First-principles data

Crystal & Symmetry & Case & Theory & Remark & Result \\
\hline
Hg$_2$Cd & I4/mmm & - & PBE & doubtful & average nearest-neighbor distance ⟨d$_{NN}$⟩ 3.137 Å \\
ordered Ta$_{0.5}$Nb$_{0.5}$C & P4/mmm & on the lattice of TaNbN2 & PBE & - & average nearest-neighbor distance ⟨d$_{NN}$⟩ 2.206 Å; ⟨d$_{NN}$⟩ (C site, 6-fold coordination) 2.210 Å \\
InGaAsSb & R3m & +3% biaxial strain in the (0001) plane, other dimensions held & LDA & - & average nearest-neighbor distance ⟨d$_{NN}$⟩ 2.636 Å; distance from arsenic to the closest atom in its first coordination shell 2.628 Å; longest As–X distance (X = first-shell neighbor) 2.636 Å \\
ordered HfSe$_{1.4}$Te$_{0.6}$ & P3m1 & +2.25% shear strain between [11-20] and [0001] & PBE+D3(BJ) & - & average nearest-neighbor distance ⟨d$_{NN}$⟩ 2.706 Å; distance from hafnium to the closest atom in its first coordination shell 2.650 Å; longest Hf–X distance (X = first-shell neighbor) 2.881 Å \\